Calculated properties

Al2ZnTi3 (P4/mmm, No. 123)
functional: r2SCAN+SOC
formation energy per atom: -0.4 eV atom⁻¹

MnCoB (Fmmm, No. 69)
functional: r2SCAN meta-GGA
atomic volume: 9 A^3/atom

La2PdCu (P4/mmm)
functional: HSE06 hybrid DFT
remark: without LO-TO splitting
highest Γ-point phonon frequency: 117 cm^-1

IrNaF6 (R-3m, No. 166)
functional: r2SCAN meta-GGA
maximum atom-resolved spin moment: 1.055 μB

GeSnS3Te (P3m1), -0.5% biaxial strain in the (0001) plane
functional: rVV10
remark: without LO-TO splitting
highest Γ-point phonon frequency: 317 cm^-1

YAl2Sr (Fm-3m, No. 225)
functional: DFT-LDA
N(E) within ~0.2 eV of E_F: 0.629 states/eV per atom
avg. Fermi velocity v_F: 4.745 10⁵ m/s
isotropic shear modulus μ (Hill approximation): 31.61 GPa
E_Hill: 78.78 GPa
stiffness matrix element C11: 68.93 GPa
stiffness matrix element C12: 43.19 GPa

Cs4ClBr3 (Pm-3m)
functional: DFT (PBEsol)
calculated lowest direct bandgap: 4.430 eV

Al3Cu3SeS5 (P31m, No. 157)
functional: DFT (PBEsol)
isotropic aggregate V_S: 2.546 km s⁻¹
elastic Debye temperature θ_D: 321.5 K

SrMg2SbBi (P3m1, No. 156)
functional: DFT-LDA
bulk elastic modulus: 42 GPa

AgLaTe2 (P212121, No. 19)
functional: HISS
electron band mass: 0.56 m0

Rh5Ge3 (Cmmm), on the lattice of Rh5Sn3
functional: HISS
N(E) within ~0.2 eV of E_F: 0.317 states/eV per atom

InAg5 (P-6m2, No. 187)
functional: optB86b-vdW
atomic volume: 18 A^3/atom